Computed values

F2 adsorbed on amorphous Si3N4 with 4.3 NH2 and 4.3 NH per nm², coverage 0.86 per nm², reacted: split into 2 × F (on Si), 1 F-F bond opened / r²SCAN+rVV10 (remark: one small patch, and a learned potential made the glass; the surface is metastable, as it has a lower form) / nonlocal correlation contribution to the adsorption energy (dispersion): -0.14 eV